Simulation summary

r2SCAN run on La₃CoZn (P2₁/m) finished: E_form = -0.1 eV atom⁻¹